First-principles data

[PBEsol] Co-Pt-Ni compound Co2PtNi2 [I4/mmm], (1 1 0) facet, film thickness 3.6 Å: vacuum work function = 5.1 eV